Simulation summary

According to PET-OMAD-S (machine-learned potential), Rb3KI8 (Cm) (remark: without LO-TO splitting) has a maximum zone-center phonon frequency (no LO-TO splitting) of 156 cm⁻¹.